Simulation summary

| formula | method | remark | result |
|---|---|---|---|
| Fm-3m TaN(100) on Ia-3 Lu2O3(100) | r²SCAN+rVV10 | - | shortest interfacial contact distance 1.88 Å; dipole-induced potential shift at the interface 1.11 eV |
| chalcopyrite MgGeAs₂(100)/chalcopyrite MgGeP₂(100) heterostructure, coincidence cell 3 | r²SCAN+rVV10 with HSE06 band edges | not checked against measurements | valence-band edge of MgGeAs₂ above that of MgGeP₂ 0.52 eV; conduction-band edge of MgGeAs₂ above that of MgGeP₂ -0.05 eV |
| rhombohedral Al₂O₃(0001) on top of hexagonal WN(0001) | r²SCAN+rVV10 | this method missed its lab check | static dielectric constant κ of the film's parent bulk crystal perpendicular to the interface 11.2; ion-clamped dielectric constant of the film's bulk crystal perpendicular to the film plane 3.08 |
| Hf₅Ga₃ deposited on ZnO(0001) | DFT (r2SCAN) | - | interfacial energy γ -3.98 J/m² |
| β-NaN₃(011̄2) with a fcc Au(100) overlayer | r²SCAN+rVV10 with HSE06 band edges | this method failed a lab check: a barrier's change between two metals on one substrate | φ_Bn 3.49 eV; φ_Bp 1.74 eV |
| Au(111) on top of Si-terminated CoSi(111) (FeSi type) | r²SCAN+rVV10 | - | W_sep 2.73 J/m²; W_adh (upper limit 2 × metal surface energy) 2.45 J/m²; contact angle 0 °; interface spacing 1.40 Å |
| In₀.₉₃₇₅Al₀.₀₆₂₅As–In₀.₂₅Al₀.₇₅As₀.₄₃₇₅Sb₀.₅₆₂₅ heterointerface grown on GaSb(001) | HSE06 + SOC | - | conduction-band edge of In₀.₂₅Al₀.₇₅As₀.₄₃₇₅Sb₀.₅₆₂₅ above that of In₀.₉₃₇₅Al₀.₀₆₂₅As 1.131 eV; valence-band edge of In₀.₉₃₇₅Al₀.₀₆₂₅As above that of In₀.₂₅Al₀.₇₅As₀.₄₃₇₅Sb₀.₅₆₂₅ -0.120 eV; calculated bandgap of In₀.₉₃₇₅Al₀.₀₆₂₅As 0.359 eV; calculated bandgap of In₀.₂₅Al₀.₇₅As₀.₄₃₇₅Sb₀.₅₆₂₅ 1.371 eV |
| Si₀.₄₆₈₇₅Ge₀.₅₃₁₂₅–Si₀.₇₅Ge₀.₂₅ heterointerface grown on Si₀.₅Ge₀.₅(001) | HSE06 + SOC | - | conduction-band edge of Si₀.₇₅Ge₀.₂₅ above that of Si₀.₄₆₈₇₅Ge₀.₅₃₁₂₅ -0.269 eV; valence-band edge of Si₀.₄₆₈₇₅Ge₀.₅₃₁₂₅ above that of Si₀.₇₅Ge₀.₂₅ 0.173 eV; calculated bandgap of Si₀.₄₆₈₇₅Ge₀.₅₃₁₂₅ 0.965 eV; calculated bandgap of Si₀.₇₅Ge₀.₂₅ 0.869 eV |
| orthorhombic Ru₄Si₃(001) on top of cubic CeO₂(110) | r²SCAN+rVV10 | - | shortest interfacial contact distance 1.69 Å; dipole-induced potential shift at the interface 1.40 eV |
| orthorhombic PtSi(100) on top of α-Ga(111) | r²SCAN+rVV10 | - | W_sep 2.26 J/m²; shortest interfacial contact distance 2.40 Å; V_CPD 0.81 eV |
| cubic TaIr₃(100) on top of cubic SrO(100) | r²SCAN+rVV10 | - | shortest interfacial contact distance 2.04 Å; dipole-induced potential shift at the interface 4.90 eV |
| crystalline Ti3HfN4 on amorphous HfSiO4 | DFT (r2SCAN) | a learned potential made the glass; this method failed its lab check | effective work function 3.887 eV |
| SiO₂(amorphous)/HfO₂(largely crystalline) with a layer of 75% Ba–25% V mixed oxide | r²SCAN with HSE06's opening | a learned potential made the glass | calculated slab band gap 3.510 eV |
| Er₃Si₅ deposited on AlGaSb₂(110) | r²SCAN with HSE06 band edges | this method failed a lab check: a barrier's change between two contacts on one III–V crystal; this method failed a lab check: a barrier's change between two nitrides or other such compounds on Si or Ge; 4f levels left out | φ_Bn 0.19 eV; φ_Bp 0.66 eV |
| Pnma Cr3C(011) on Fddd Sc2Se3(001) | r²SCAN+rVV10 | - | shortest interfacial contact distance 2.43 Å; dipole-induced potential shift at the interface 0.22 eV |
| largely disordered IrZr on amorphous ZrO2 | r²SCAN with HSE06 band edges | a learned potential made the glass; doubtful | φ_Bp 4.114 eV |
| GaAs–In₀.₃₇₅Ga₀.₆₂₅As₀.₅₆₂₅P₀.₄₃₇₅ heterointerface grown on GaAs(001) | HSE06 + SOC | - | conduction-band edge of In₀.₃₇₅Ga₀.₆₂₅As₀.₅₆₂₅P₀.₄₃₇₅ above that of GaAs -0.078 eV; valence-band edge of GaAs above that of In₀.₃₇₅Ga₀.₆₂₅As₀.₅₆₂₅P₀.₄₃₇₅ 0.094 eV; calculated bandgap of GaAs 1.304 eV; calculated bandgap of In₀.₃₇₅Ga₀.₆₂₅As₀.₅₆₂₅P₀.₄₃₇₅ 1.321 eV |
| film of crystalline Pt on a-ZrO₂, interfacial oxygen 2 nm⁻² | DFT (r2SCAN) | a learned potential made the glass | work function of the separated electrode 6.311 eV; unrelaxed W_ad 1.872 J/m² |
| amorphous Si0.9Mg0.1O1.9 on Si | dielectric-dependent PBE0 | a learned potential made the glass; this method failed its lab check | calculated E_g,ins 8.867 eV |
| film of Mo₃In on a-Al₂O₃ | DFT (r2SCAN) | a learned potential made the glass | work function of the separated electrode 4.176 eV; unrelaxed W_ad 0.819 J/m² |
| tetragonal FePd(001) on top of monoclinic Gd₃BiO₃(100) | r²SCAN+rVV10 | - | shortest interfacial contact distance 2.24 Å; dipole-induced potential shift at the interface 1.82 eV |
| MoIr deposited on c-BN(001) | DFT (r2SCAN) | - | interfacial energy γ 4.01 J/m² |
| film of Bi on a-ZrO₂ | DFT (r2SCAN) | a learned potential made the glass; this method failed a lab check: effective work function on HfO₂ | effective work function 4.353 eV |
| cubic CsPbBr₃(100) on top of orthorhombic YF₃(010) | r²SCAN+rVV10 | - | W_sep 0.29 J/m²; shortest interfacial contact distance 2.52 Å; dipole-induced potential shift at the interface -0.45 eV |